DFT results

compound  symmetry  case  functional  remark  highest zone-center phonon frequency [cm-1]
FrK2AgAu2Sb2  C2/m  -  DFT (PBEsol)  without LO-TO splitting  197
V8Cr  I4/mmm  -  DFT (PBEsol)  without LO-TO splitting  266
LuZr8  P6/mmm  -  MACE-MPA-0 (machine-learned potential)  without LO-TO splitting  141
Ru3CuGa4  R-3m  -  SevenNet-l3i5 (machine-learned potential)  without LO-TO splitting  199
Si2HCl5  P2_1/c  -  PET-MAD-S 1.6+D3(BJ) (machine-learned potential)  without LO-TO splitting  2302
KrF3  P21/c  at 1.5 GPa  r2SCAN+D3(BJ)  without LO-TO splitting  586
Ca2Pt4AgSb3  P-4m2  -  DFT (PBEsol)  without LO-TO splitting  227
GaAl2P3  P3m1  -1.6% axial strain in the [0001] direction  r2SCAN meta-GGA  without LO-TO splitting  460